Ca₃Pt₂As₃ (No. 63); r²SCAN; volume: 21.9 Å³ per atom
C15 CaAl₂ (No. 227); r²SCAN; nearest neighbours (Al–Al): 2.82 Å; nearest neighbours (Ca–Al): 3.31 Å
TlMnNpTe₃ (No. 11); r2SCAN+rVV10; sizes of spin moments (with spin-orbit coupling, Mn): 4.22 μB; sizes of spin moments (with spin-orbit coupling, Np): 3.64 μB
La₃Ni₈Zn (No. 160); r²SCAN; absorption of a small sphere in water (400 to 700 nm): 13 μm²/μm³; absorption of a small sphere in water (700 to 1350 nm): 4.2 μm²/μm³